DFT results

compound  space group  case  experimental value  method  remark  result
InSbS3  C2/m  -1% biaxial strain in the (100) plane  -  HSE06+D3(BJ)  -  volume 22.8 Å³ per atom
ZrHfSn  #129  -  -  PET-MAD-S 1.6 (machine-learned potential)  -  bulk modulus 105 GPa
AlSbSiSe  P3m1  -  -  PBEsol on HSE06 bands+SOC  -  electron mobility at 300 K (mean over directions) 95.61 cm²/(V s); electron mobility at 300 K (in the basal plane) 83.45 cm²/(V s); electron mobility at 300 K (along c) 119.9 cm²/(V s); hole mobility at 300 K (mean over directions) 247.3 cm²/(V s); hole mobility at 300 K (in the basal plane) 148.6 cm²/(V s); hole mobility at 300 K (along c) 444.8 cm²/(V s)
Pd9InSb2  #164  strained +2.25% in shear between [0001] and [1-100]  -  hybrid DFT (HSE06)  -  density of states within about 0.4 eV of the Fermi level 0.258 states/eV per atom; energy relative to the unstrained cell 1.273 meV/atom; shear stress 1.096 GPa
BaPt5  #191  -  -  DFT (r2SCAN)  -  energy of formation -0.56 eV per atom
Ba4Sr2Te3S3  #8  -  -  PET-OMat-S (machine-learned potential)  -  bulk modulus 34 GPa
K3H3BrCl2I3  #1  -  -  MACE-MPA-0 (machine-learned potential)  -  volume 39.4 Å³ per atom
La2YLuO6  P-6m2  -  -  DFT (r2SCAN)  -  hole mass (harmonic mean over directions) 1.707 m_e; highest zone-centre vibration of the computed cell 625.0 cm⁻¹; energy of mixing from LaYO3 and LaLuO3 in the P-6m2 structure 1.987 meV/atom
In2BNAs2  #156  -  -  DFT-LDA  -  volume 18.4 Å³ per atom
Sr2Bi2O7  Imma  -  -  r2SCAN+D4  -  volume 15.0 Å³ per atom
TiRhAg2  I4/mmm  at 3 GPa  -  PET-OMat-S (machine-learned potential)  without LO-TO splitting  top optical phonon 229 cm⁻¹
rhombohedral LaFeO3  -  -  LaFeO3 (orthorhombic perovskite, Pnma): saturation moment per atom 0.0088 μB (single crystal, in a saturating field, weak ferromagnetic moment of canted antiferromagnet, bulk)  BEEF-vdW  -  net moment 0.69 μB per atom
ZnPbF6  #148  [1-100] axis strained uniaxially by +1%  -  G0W0+BSE  -  binding energy of the lowest direct exciton 1.000 eV; refractive index at 589 nm with excitons 1.582
MgLaAg2Cu2  P-3m1  -  -  hybrid DFT (HSE06)  -  energy of formation -0.16 eV per atom
Nb3Ru4Cu  I4/mmm  -3.6% biaxial strain in the (001) plane  -  DFT (PBEsol)  -  calculated band gap 0.00 eV
AlNbO4  #216  -  -  DFT (PBEsol)  doubtful  hole mass (harmonic mean over directions) 2.319 m_e